{"compound": "monoclinic ordered Ba2.5Sr0.5S2O", "space_group": "C2/m, no. 12", "method": "DFT-HSE06", "average distance between O and its 6 nearest neighbours [Å]": 2.910, "average distance between S and its 6 nearest neighbours [Å]": 3.117}